compound  symmetry  theory  Voigt–Reuss–Hill shear modulus [GPa]  E_Hill [GPa]  highest Γ-point phonon frequency of the simulation cell [1/cm]  formation energy referenced to the P42/m phases of BaZnSe2 and BaZnS2 [meV per atom]  Poisson's ratio from the Hill-averaged bulk and shear moduli  longitudinal sound velocity vl (polycrystalline) [km/s]
Ba2Zn2Se3S  Pm  MACE-MPA-0 (machine-learned potential)  10.63  27.26  255.2  0.525  0.282  2.997